- RuCoCu2Al6 intermetallic (space group P3m1, No. 156): PET-OMat-S (machine-learned potential) heat of formation -0.40 eV atom⁻¹
- titanium iron nitride (Ti2FeN) (space group R-3m, No. 166): r²SCAN heat of formation -0.96 eV atom⁻¹
- Ni3Co4Ga intermetallic (space group P4/mmm, No. 123): WC (remark: doubtful: it includes the strain energy of another functional's geometry) heat of formation -0.06 eV atom⁻¹
- lithium scandium bismuth oxide (LiScBi2O6) (space group R3, No. 146): LDA (remark: doubtful: it includes the strain energy of another functional's geometry) heat of formation -2.07 eV atom⁻¹
- NbSeS (space group P3m1, No. 156): LDA (remark: doubtful: it includes the strain energy of another functional's geometry) heat of formation -1.08 eV atom⁻¹
- LaSiO (space group R-3m, No. 166): r²SCAN heat of formation -2.29 eV atom⁻¹
- Sc4SiTe3 (space group Pm-3m): MACE-MPA-0 (machine-learned potential) heat of formation -1.00 eV atom⁻¹
- potassium copper fluoride (KCuF6) (space group R-3, No. 148): LDA heat of formation -1.78 eV atom⁻¹
- Pt2Cu3Au3 intermetallic (space group P2/m, No. 10): vdW-DF-cx (remark: doubtful: it includes the strain energy of another functional's geometry) heat of formation -0.01 eV atom⁻¹
- lead cadmium iodide (Pb2CdI6) (space group P-31m, No. 162): rev-vdW-DF2 heat of formation -0.90 eV atom⁻¹
- InAlB2P4 (space group I-42m, No. 121): WC (remark: doubtful: it includes the strain energy of another functional's geometry) heat of formation -0.11 eV atom⁻¹
- thallium yttrium bismuth sulfide (Tl2YBiS4) (space group Imma, No. 74): r²SCAN (remark: doubtful: it includes the strain energy of another functional's geometry) heat of formation -0.97 eV atom⁻¹
- Ga4NP2As (space group P3m1, No. 156): LDA (remark: doubtful: it includes the strain energy of another functional's geometry) heat of formation -0.30 eV atom⁻¹
- Mg3Hg3Se5Te (space group C2/m, No. 12): MACE-MPA-0 (machine-learned potential) heat of formation -0.56 eV atom⁻¹
- hafnium tin platinum telluride (HfSn2PtTe8) (space group P2/m, No. 10): SCAN (remark: doubtful: it includes the strain energy of another functional's geometry) heat of formation -0.33 eV atom⁻¹
- Pb4CdS2Se3 (space group R-3m, No. 166): HSE heat of formation -0.59 eV atom⁻¹
- hexasodium disilicate (space group C2/m, No. 12): MACE-MPA-0 (machine-learned potential) heat of formation -2.25 eV atom⁻¹ [experiment: Na6Si2O7 (phase not stated): formation enthalpy = -3583 kJ/mol (298 K)]
- bismuth sulfide (Bi3S4) (space group R-3m, No. 166): vdW-DF3-opt2 heat of formation -0.40 eV atom⁻¹
- Cd4SnTe5 (space group I4/mmm): HSE (remark: doubtful: it includes the strain energy of another functional's geometry) heat of formation -0.36 eV atom⁻¹
- NiIrPt4Al8 intermetallic (space group P2/m, No. 10): HSE heat of formation -1.09 eV atom⁻¹
- TaTi2Se6 (space group C2/m): HSE06+D3(BJ) (remark: doubtful: it includes the strain energy of another functional's geometry) heat of formation -1.12 eV atom⁻¹
- lithium tin telluride (Li2SnTe3) (space group Cm, No. 8), Cm configuration: HSE heat of formation -0.59 eV atom⁻¹
- SnGeSeTe (space group Pmmm): rSCAN (remark: doubtful: it includes the strain energy of another functional's geometry) heat of formation -0.14 eV atom⁻¹
- Fe3Cu2 intermetallic (space group R-3m, No. 166): r²SCAN (remark: not the ground state; doubtful) heat of formation 0.11 eV atom⁻¹
- Mg2Sc2Pt3 intermetallic (space group R-3m, No. 166): PET-OMat-S (machine-learned potential) heat of formation -0.99 eV atom⁻¹
- KAlHf2O6 (space group Amm2): r2SCAN+rVV10 (remark: doubtful: it includes the strain energy of another functional's geometry) heat of formation -3.18 eV atom⁻¹
- Ga2Al3B3P8 (space group P-6m2, No. 187): rVV10 (remark: doubtful: it includes the strain energy of another functional's geometry) heat of formation 0.19 eV atom⁻¹
- In2GeS4 (space group I-4m2, No. 119): r²SCAN heat of formation -0.46 eV atom⁻¹
- Mg3As2 (space group C2/m): GGA-PBEsol heat of formation -0.59 eV atom⁻¹ [experiment: Mg3As2 (cubic, Ia-3): formation enthalpy = -421 kJ/mol]
- Sr2CN2F2 (space group P-3m1, No. 164): rSCAN heat of formation -2.38 eV atom⁻¹
- MgCd3Po4 (space group P-43m): GGA-PBEsol heat of formation -0.27 eV atom⁻¹
- hafnium tantalum selenide (HfTaSe4) (space group P-3m1, No. 164): vdW-DF3-opt2 heat of formation -1.07 eV atom⁻¹